First-principles data

- Ba2Zn (I4/mmm), (110) surface, 5.7 Å film: DFT-LDA density of states within about 0.2 eV of the Fermi level 1.119 states/eV per atom
- Pt$_{5}$Co$_{4}$Fe (Pmmm): r2SCAN meta-GGA density of states within about 0.2 eV of the Fermi level 0.689 states/eV per atom, spin polarisation near the Fermi level -57.24 %, largest spin moment on one atom 3.342 μB
- Zn4P2Sb3As3 (P1): GGA-PBEsol formation energy 0.03 eV per atom
- ZrLiSe$_{2}$, (11$\bar{2}$0)-oriented slab, film thickness ~11 Å: vdW-DF-C09 work function 4.25 eV
- Zn$_{3}$STe$_{2}$ (Cc): HSE06 hybrid DFT density 5.210 g/cm³, mean distance to the nearest neighbour 2.461 Å, lattice constant a 7.227 Å, lattice constant b 12.53 Å, lattice constant c 7.212 Å, β of the conventional cell 109.3 °
- LiNbO3-type ZnSnO3 (R3c), Cd substituting for Sn, 1 in 8: LDA+U net spin moment of the cell 1.993 μB, largest spin moment on one atom 0.198 μB
- K2Sn3Te5 (C2/m), (100) surface, 6.8 Å film: GGA-PBEsol surface energy 0.14 J/m²
- YCr2O6 (P-31m): r2SCAN meta-GGA lattice constant a 4.933 Å, lattice constant c 4.802 Å, density 4.741 g/cm³, mean distance to the nearest neighbour 1.916 Å, shortest distance between two atoms 1.869 Å
- AlGa$_{2}$In$_{2}$N$_{5}$ (Cm), neutral nitrogen self-interstitial, periodic cell with 30 atoms: HSE06 hybrid DFT (remark: doubtful) theoretical widest gap near the Fermi level 0.705 eV
- (001)-oriented Ga$_{5}$Au$_{2}$ surface (C2/c), t$_{film}$ = 12.3 Å: r2SCAN meta-GGA work function 4.38 eV
- (010)-oriented Ni$_{3}$CoFe$_{2}$ surface (Cmmm), t$_{film}$ = 20.9 Å: WC density of states within about 0.2 eV of the Fermi level 0.793 states/eV per atom, spin polarisation near the Fermi level -60.83 %, largest spin moment on one atom 3.081 μB
- (11$\bar{2}$0)-oriented Sn$_{2}$Ge$_{3}$C surface (P3m1), t$_{film}$ = 5.9 Å: r2SCAN meta-GGA mean distance to the nearest neighbour 2.263 Å, distance between the film's outermost nuclei 5.235 Å, shortest distance between two atoms 1.476 Å